MS0 run on C10H8N2Te2 (P21/c, No. 14) finished: electron band mass = 1.97 m_e